Simulation summary

scheelite-type ZrSiO4 was studied in DFT (r2SCAN), where its density equals 5.15 g/cm^3, its E_compound − E_competing phases equals 69 meV/atom and its atomization energy per atom equals 6.97 eV atom⁻¹. When ZrSiO4 (I41/a) is measured, the density is 5.16 g/cm³ (reidite, scheelite type).
Within DFT (r2SCAN), cubic perovskite CsPbBr3 is found to have a shear modulus G of 9 GPa and a Young's modulus of 24 GPa. Experimentally, CsPbBr3 (Pnma) has a Young's modulus of 15.8 GPa.
ThCoSi3 (I4mm) was studied in DFT (r2SCAN), where its bulk elastic modulus equals 140 GPa.
Within r²SCAN+U, Li4Mn2Si3O10 (C2/c, #15) is found to have a density of 3.02 g/cm^3 and an E_compound − E_competing phases of 18 meV/atom.
MgSnN2 (Pna21, #33) was studied in AFQMC on the volume (with the RPA's size correction), where its bulk modulus K calculated with AFQMC equals 131.2 GPa, its AFQMC equilibrium volume equals 13.91 Å³/atom and its AFQMC volume correction equals -0.1 %.
Within hybrid DFT (HSE06), ZnIn2SnO6 (R3) is found to have a computed minimum vertical gap between the valence and conduction bands of 3.00 eV and a computed SOC-corrected band gap of 2.97 eV.
Within DFT (r2SCAN), MgTi4O8 (F-43m, #216) is found to have a shear modulus G of 70 GPa and a Young's modulus of 181 GPa.
Within LAK, pseudocubic Si3P4 (P-43m, #215) is found to have a net magnetization of 0.0 μ_B/atom.
MnZr2Se4 (C2/m, #12) was studied in DFT (r2SCAN), where its ΔHf equals -1.4 eV atom⁻¹.
Within r²SCAN+U, ZnNi9O10 (P-1, #2) is found to have a density of 6.80 g/cm^3 and an E_compound − E_competing phases of 13 meV/atom.
Within r²SCAN+U+rVV10, hexagonal CoO (remark: not an altermagnet) is found to have a current spin polarization along the optimal direction of 0.00 %, a maximum altermagnetic splitting ΔE_max of 0.00 eV and an average altermagnetic spin splitting of 0.000 eV.
Fe2Ge3O8 (C2/m, #12) was studied in r²SCAN+U, where its density equals 5.51 g/cm^3 and its E_compound − E_competing phases equals 36 meV/atom.